## rock-salt cadmium sulphide (#225), Lu-for-Cd substitution, dopant: Lu, 3.7%
DFT-HSE06 results
theoretical width of the largest electronic gap close to E$_F$: 1.300 eV
theoretical highest occupied to lowest unoccupied eigenvalue gap: 0.000 eV
experimental value: undoped CdS (wurtzite, P63mc): band gap 2.42 eV (at Γ)

## WCoPt (#44), neutral W-on-Pt antisite defect, 27 atoms/cell
HSEsol results
density of states within about 0.4 eV of the Fermi energy: 0.521 states/eV per atom